Computed values

| formula | symmetry | system | functional | remark | isotropic hf interaction constant a of ⁶⁹Ga [MHz] | Ga-69 dipolar hyperfine constant A_dip (A∥ = A_iso + 2A_dip) [MHz] |
|---|---|---|---|---|---|---|
| wurtzite GaN | P63mc | Pt_Ga center, charge -1, spin 1, about C3v symmetry, nucleus: Ga with 4 N at 1.91 to 1.97 Å, 3.18 Å from the atom with the most spin, mean of 6 alike | PBEsol on HSE06 geometries | the isotropic part lacks core polarization | -7.33 | 1.02 |